{"formula": "(102)-oriented tetragonal LiCu₅As₂Se₈ surface", "sg": "P4̄", "xc": "RPBE", "remark": "on the LiCu2AsSe4 side of (102), next to As, Li and Se, at a higher saddle than the lowest, with the bond at 1.49 Å", "RPBE transition-state energy for O₂ dissociation [eV]": 0.82}